When a self-trapped hole in BaAgScSe3 (barium silver scandium selenide) (P21/m) is calculated with r2SCAN+rVV10 (remark: no self-trapped carrier was found), the trapping energy is 0.00 eV. We ran r²SCAN on a self-trapped electron in La2Ti2SiO9 (C2/m) and found that its trapping energy is 0.62 eV, its level below conduction band is 1.47 eV and its distortion energy is 0.85 eV.